Computed values

Crystal; Case; Theory; r2SCAN+vdW rms vibrational amplitude of Te per Cartesian direction at 298 K [angstrom]
NiAs-type magnesium telluride; element: Te; r²SCAN+rVV10, harmonic; 0.098